Calculated properties

When monoclinic MnPdPt₂O₆ (space group P2/m) is calculated with Boltzmann equation in the hybrid HSE06, the HSE06 BTE fraction of phonon thermal conductivity arising from intermode tunneling at 300 K is 0.59 % and the mode-averaged relative phonon linewidth ⟨Γ/ω⟩ (HSE06 + BTE, 300 K) is 0.92 %.